Calculated properties

Compound & Symmetry & Case & Functional & Calculated electronic band gap [eV] \\
\hline
YAl₂GaN₄ & Cmmm & +1.5% (010) biaxial strain & RPBE & 1.77 \\